DFT results

According to PBEsol+DMFT, L12 Fe₃Ge (-3% uniaxial strain along [111], other dimensions held) has a largest lasting moment of a d shell in the paramagnet of 1.650 μB, a largest instantaneous moment of a d shell of 2.251 μB and a mass enhancement of the quasiparticles of 4.387.
At the GGA-PBEsol level, Ti₃VC₂ (space group R3̄m, #166) (on the lattice of Ti3TaC2) shows a density of states within about 0.4 eV of the Fermi level of 0.733 states/eV per atom.